Calculated properties

Ti3NbCu2Al6 [R3m] by PET-OMat-S (machine-learned potential) -> mean atomic volume 15.3 Å3/atom
CoPtGe<sub>2</sub>Si<sub>2</sub> [R-3m], at the lattice parameters of CoNiGe<sub>2</sub>Si<sub>2</sub> by HSE06 -> calculated electronic band gap 0.00 eV